compound; symmetry; functional; remark; formation energy referenced to the P63mc phases of AlN and AlP [meV per atom]
Al3P2N; Cmc2_1, #36; optB88-vdW; doubtful: it includes the strain energy of another functional's geometry; 114.6